Al₃Hf₂Ti₂ (space group Cmmm, No. 65), point defect Zr_Hf, 1 in 8
functional: MACE-MPA-0 (machine-learned potential)
substitution energy: -0.06 eV

Hg₃Te₇Zn₄ (space group P1, No. 1), point defect In_Zn (site 2 of 4), 1 in 8
functional: r2SCAN
remark: doubtful
substitution energy: 0.88 eV

Al₃Cu₃NbTa (space group P4mm, No. 99), point defect Li_Cu (next to 2 Al, 6 Cu, 2 Nb and 2 Ta), 1 in 12
functional: LDA
remark: doubtful: it includes the strain energy of another functional's geometry
substitution energy: 0.57 eV

Co₂Cu₃Ti₃ (space group P6̄2m, No. 189), point defect Au_Cu, 1 in 9
functional: PBEsol
substitution energy: -0.73 eV

MoV₆W₅ (space group C2/m, No. 12), point defect Nb_W (site 2 of 3), 1 in 10
functional: r2SCAN+SOC
remark: doubtful: it includes the strain energy of another functional's geometry
substitution energy: 0.34 eV

In₂Mg₆Rh (space group P31m, No. 157), point defect Al_In, 1 in 12
functional: r2SCAN
substitution energy: 0.47 eV

In4SbTe3 (space group I4/mmm), Se substituting for Te (site 2 of 2), 1 in 12
functional: r2SCAN
substitution energy: -0.31 eV

N₆Nb₂Ti₃V (space group Pmm2, No. 25), point defect W_Nb (site 1 of 2), 1 in 8
functional: PET-OMat-S (machine-learned potential)
substitution energy: 1.81 eV

PdAuAg6 (space group P-6m2), Cu substituting for Au, 1 in 6
functional: LDA
remark: doubtful: it includes the strain energy of another functional's geometry
substitution energy: 0.51 eV

Pb₇S₃Se₃Te (space group Cm, No. 8), point defect Na_Pb (site 2 of 7), 1 in 21
functional: r2SCAN
substitution energy: -0.62 eV

FO₂Ta (space group Ima2, No. 46), point defect W_Ta, 1 in 8
functional: HSE06
remark: doubtful: it includes the strain energy of another functional's geometry
substitution energy: 4.08 eV

AuCaSeTe₂Y (space group Cmcm, No. 63), point defect Co_Au, 1 in 6
functional: HSE06
remark: doubtful: it includes the strain energy of another functional's geometry
substitution energy: -0.36 eV

CuSn₈Y₄ (space group Pmm2, No. 25), point defect Lu_Y (site 2 of 4), 1 in 8
functional: rev-vdW-DF2
remark: doubtful: it includes the strain energy of another functional's geometry
substitution energy: 0.49 eV

Hg₂MgTe₅Zn₂ (space group I4̄m2, No. 119), point defect Au_Mg, 1 in 5
functional: optB88-vdW
remark: doubtful: it includes the strain energy of another functional's geometry
substitution energy: 2.53 eV

GaPt₈ (space group I4/mmm, No. 139), point defect Ni_Pt (next to 2 Ga and 10 Pt), 1 in 24
functional: r2SCAN
substitution energy: -0.35 eV

IrZr₃ (space group C2, No. 5), point defect Cu_Ir, 1 in 8
functional: r2SCAN
substitution energy: 2.15 eV

chalcopyrite CuGaS₂, point defect C_S, 1 in 16
functional: PBEsol
substitution energy: 3.98 eV

chalcopyrite AlCuTe₂, point defect Ga_Cu, 1 in 10
functional: PBEsol
substitution energy: 1.29 eV

Zr2N2Te (space group P63/mmc), Cl substituting for Te, 1 in 6
functional: PBEsol
substitution energy: -1.24 eV

LaPtSn (space group P31m, No. 157), point defect In_Sn, 1 in 9
functional: PBEsol
substitution energy: 0.12 eV

Al₆N₅P (space group P31m, No. 157), point defect Ge_P, 1 in 6
functional: MACE-MPA-0+D3(BJ) (machine-learned potential)
substitution energy: 3.82 eV

AlRh₃ (space group I4/mmm, No. 139), point defect Hg_Al, 1 in 8
functional: MACE-MPA-0 (machine-learned potential)
substitution energy: 2.73 eV

Zr2Sn2S3Se5 (space group P3m1), As substituting for Se (site 2 of 5), 1 in 20
functional: LDA
remark: doubtful: it includes the strain energy of another functional's geometry
substitution energy: 1.91 eV

AgAlTe2 (space group I-42d), S substituting for Te, 1 in 16
functional: HSE06
remark: doubtful: it includes the strain energy of another functional's geometry
substitution energy: -0.54 eV

Al₃Ga₂N₄P (space group I4̄m2, No. 119), point defect C_N (next to 4 Al), 1 in 20
functional: r2SCAN+D3(BJ)-ATM
substitution energy: 3.14 eV

As₄Cd₂Ge (space group Pnma, No. 62), point defect Cu_Cd, 1 in 8
functional: r2SCAN
substitution energy: 0.81 eV

SC16 AsGa (space group Pa3̄, No. 205), point defect Bi_As, 1 in 16
functional: LDA
remark: doubtful: it includes the strain energy of another functional's geometry
substitution energy: 0.95 eV

HfIn₄Mg₃ (space group C2/m, No. 12), point defect Zn_In, 1 in 16
functional: N12
remark: doubtful: it includes the strain energy of another functional's geometry
substitution energy: 0.05 eV

Cu₂O₂ScSe₂Y (space group P4mm, No. 99), point defect Pb_Y, 1 in 4
functional: r2SCAN+SOC
substitution energy: 6.18 eV

C40 CrSi₂, point defect Pt_Si, 1 in 18
functional: PBEsol
substitution energy: 1.35 eV

TaW3Mo4 (space group Pmmm), Re substituting for W (site 2 of 2), 1 in 12
functional: PET-OMAD-S (machine-learned potential)
substitution energy: 0.06 eV

O₅Sc₆ (space group C2/m, No. 12), point defect N_O (site 3 of 3), 1 in 15
functional: PBEsol
substitution energy: 1.58 eV